First-principles data

Crystal  Symmetry  Case  Method  Remark  Result
monoclinic HfO2  P21/c  Si on Hf's site next to a vacancy of O, in its lowest form at each charge  DFT-HSE06  not checked against measurements  lowest of the three principal elastic dipole components, charge +2, Fermi level pinned to the VBM (positive = lattice dilation) -15.9 eV; elastic dipole P_mid (intermediate eigenvalue, positive for outward expansion of the crystal), charge +2, EF = VBM -5.1 eV; maximum eigenvalue of the elastic dipole tensor Pij for q = +2 and EF = E_VBM (positive = expansive) 11.8 eV
cubic indium(III) oxide  -  vacancy-zirconium pair (Va(In)–Zr(In)), in the lowest form on its migration path  DFT-HSE06  a rival form or path lies close; not checked against measurements  lowest of the three principal elastic dipole components, charge -2, Fermi level pinned to the VBM (positive = lattice dilation) 3.9 eV; elastic dipole P_mid (intermediate eigenvalue, positive for outward expansion of the crystal), charge -2, EF = VBM 5.0 eV; maximum eigenvalue of the elastic dipole tensor Pij for q = -2 and EF = E_VBM (positive = expansive) 9.4 eV
HZO  Pc  cobalt atom occupying a hafnium lattice site, an ordered alloy, in its lowest form at each charge  DFT-HSE06  the supercell may bias an open shell's anisotropy; not checked against measurements  lowest of the three principal elastic dipole components, charge -2, Fermi level pinned to the VBM (positive = lattice dilation) -0.6 eV; elastic dipole P_mid (intermediate eigenvalue, positive for outward expansion of the crystal), charge -2, EF = VBM 5.6 eV; maximum eigenvalue of the elastic dipole tensor Pij for q = -2 and EF = E_VBM (positive = expansive) 6.9 eV
4H-silicon carbide  P6_3mc  calcium atom occupying a silicon lattice site, in its lowest form at each charge  DD-r2SCAN  the spin is unsure; not checked against measurements  lowest principal elastic dipole moment at charge 0 (positive sign: defect expands the lattice) 16.7 eV; middle principal value of the elastic dipole tensor Pij at q = 0 (positive = expands the crystal) 21.1 eV; P1 in the 0 charge state (elastic dipole principal values ordered P1 ≥ P2 ≥ P3, positive for dilatation of the crystal) 21.4 eV